Calculated properties

* V_O near the SiO2/Si0.75Ge0.25(001) interface, Si0.75Ge0.25 strained to Si, 0.9 Å into the Si0.75Ge0.25 from interface 1, total charge 0, reaction: Si-Si + HF → Si-F + H-Si: r2SCAN+rVV10 + transition-state theory with a kT/h prefactor (remark: one path at one site in one model; not checked against measurements) log10 of the backward rate constant in s⁻¹, including ZPE correction, at 125 °C -17.0, log10 of the backward rate constant in s⁻¹, including ZPE correction, at 400 °C -4.5
* layer of (100)-oriented o-Hf0.5Zr0.5O2 with an amorphous SiO2 underlayer, Zr atom (bonded to 7 O at 1.99 to 2.60 Å; 2.4 Å from the defect's centre; 3.9 Å into the orthorhombic Hf0.5Zr0.5O2 from the interface) at an O vacancy (charge +2; 1.8 Å into the orthorhombic Hf0.5Zr0.5O2 from the interface) in a stack: PBEsol ΔSCF on HSE06 geometries (remark: atoms' shifts narrowly missed their lab check; one small model of the interface; the alloy is an ordered stand-in) core-level Zr 3d binding-energy shift (relative to the mean line inside the orthorhombic Hf0.5Zr0.5O2 without the defect) 0.11 eV, initial-state part of the Zr 3d shift (relative to the mean line inside the orthorhombic Hf0.5Zr0.5O2 without the defect) 0.05 eV, Zr 3d final-state shift relative to the mean line of the defect-free orthorhombic Hf0.5Zr0.5O2 interior 0.06 eV
* adlayer of NH3 on the Si-terminated (10-12) surface of NbSi2, 1.53 nm² cell: optB88-vdW//rev-vdW-DF2 (remark: not checked against measurements; the surface itself rearranges) mean adsorption energy (per adsorbate, negative for favorable adsorption) at a surface density of 2.6 nm⁻² -0.72 eV, mean adsorption energy (per adsorbate, negative for favorable adsorption) at a surface density of 3.9 nm⁻² -0.60 eV
* gaseous GaH2(NHtBu)⁻, doublet, anion of: (tert-butylamido)dihydridogallium: ωB97X-D3(BJ) (remark: the ion is at best metastable) Ga–H distance (center to ligand) 1.622 Å, Ga–N distance 1.942 Å, ∠H–Ga–H 114 degrees, minimum H-Ga-N angle 105 degrees, θ_max(H–Ga–N) 111 degrees
* α-cristobalite SiO2(101) surface with a single-silanol density of 4.9 nm⁻², reaction O-H* + SiMe3(NEt2) → O-SiMe3* + HNEt2 (first ligand exchange), 1.63 nm² cell: RPBE//r2SCAN+rVV10 (remark: not checked against measurements) E_ads of the unreacted molecule (negative = bound) 0.21 eV, energy of the separated products relative to the separated reactants -0.76 eV, E(adsorbed products) − E(separated reactants), before desorption -0.50 eV, energy needed to release the adsorbed product into the gas phase -0.26 eV
* polar orthorhombic (Pca21) ZrO2 with La on 6.25% of the cation sites and compensating vacancies on 1.56% of the O sites, (001) film at -1% biaxial strain, one quasi-random Zr30La2O63 cell, single domain, axis 1 the long one and 3 along the polarization as counted from fluorite: r²SCAN (remark: not checked against measurements) piezoelectric constant e33 -1.18 C m⁻², piezoelectric constant e31 -1.38 C m⁻², piezoelectric constant e32 -1.87 C m⁻², piezoelectric constant e15 -0.23 C m⁻², piezoelectric constant e24 0.75 C m⁻²
* β-Si3N4(0001) with mixed NH2 (6.0 per nm²) and NH (6.0 per nm²) termination, reaction N-SiH(NMe2)2* + NH3 → N-SiH(NH2)(NMe2)* + HNMe2 (co-reactant's ligand exchange; following N-H* + SiH(NMe2)3 → N-SiH(NMe2)2* + HNMe2; the grafted Si is bonded to one NH of the surface), 1.50 nm² cell: HSE06-D3(BJ)//r2SCAN+rVV10 (remark: r2SCAN+rVV10 missed its lab check on barriers) surface reaction barrier from the adsorbed reactant, E_act 1.67 eV, ETS relative to separated reactants 1.30 eV, barrier for the back reaction of the adsorbed products 1.52 eV
* gas-phase reaction e + ZnI2 → ZnI + I⁺ + 2e: PBE0-D3(BJ)//ωB97X-D3(BJ) (remark: not checked against measurements) 0 K thermochemical threshold energy 13.53 eV
* bare (110)-oriented molybdenum surface, C atom (in C8H13Pt; bonded to 3 H and Pt, and to 2 Mo of the surface) of the adsorbed product of the step Pt(MeCp)Me3 → Pt(MeCp)Me2* + Me*, coverage 0.89 per nm²: r2SCAN+rVV10 (remark: the product may have lower forms) shortest C–H bond length 1.09 Å, max. C-H bond distance 1.16 Å, bond length d(C-Pt) 2.10 Å, C(adsorbate)-Mo(surface) bond distance 2.67 Å, z coordinate relative to the highest non-hydrogen atom of the slab without adsorbate 2.3 Å
* clean Ge(001)-2×1, neutral C atom on Ge's site, 1.28 nm² cell: r2SCAN+rVV10 average length of the bonds to the host lattice formed by carbon in the topmost atomic plane 1.94 Å, d_mean of the C–host bonds, C in the 2nd atomic layer 2.07 Å, mean length of the C atom's bonds to the host (in the third atomic layer (between the dimer rows)) 2.10 Å, mean length of the C atom's bonds to the host (in the third atomic layer (under a dimer row)) 2.05 Å, mean length of the C atom's bonds to the host (in the fourth atomic layer (between the dimer rows)) 2.11 Å, mean length of the C atom's bonds to the host (in the fourth atomic layer (under a dimer row)) 2.06 Å
* gaseous GaCl2(NH2), name: amidodichlorogallium: ωB97M-V//ωB97X-D3(BJ) Ga 4s character of the excess-electron orbital in the relaxed anion 34 %, Ga 4p character of the excess-electron orbital in the relaxed anion 25 %, Cl 3p character of the excess-electron orbital in the relaxed anion 22 %, N 2p character of the excess-electron orbital in the relaxed anion 5 %, weight of the relaxed anion's excess-electron orbital outside the span of the occupied free-atom shells 8 %, rms radius of the anion orbital holding the extra electron after geometry relaxation 2.0 Å
* the reaction Rh(Me-amd)(CO)2* → Rh(Me-amd)(CO)* + CO* on Si-terminated MnP-type RhSi(011) (axes b < a < c), Me-amd: N,N'-dimethylacetamidinate: harmonic transition-state theory on optB88-vdW//rev-vdW-DF2 (remark: the same calculation in rev-vdW-DF2 missed its lab check on barriers; the saddle has no imaginary mode on a rigid slab) log10(kf/s⁻¹) at 200 °C 5.6, log10(kf/s⁻¹) at 300 °C 6.9, log10(kf/s⁻¹) at 400 °C 7.8, log10 of the reverse reaction rate per site in s⁻¹ at unit coverages and 300 °C 5.0, base-10 logarithm of the reactive sticking coefficient at 300 °C 0.0